First-principles data

* a-InGaZnO4 cooled at a rate of 3 × 10¹² K/s, O atom (bonded to 2 Ga and 1 Zn at 1.85 to 1.94 Å), defect-free, quenched sample 1: r²SCAN (remark: such values missed their lab check; a learned potential made the glass) nuclear quadrupole coupling constant C_Q of ¹⁷O 5.43 MHz, quadrupole asymmetry parameter η 0.84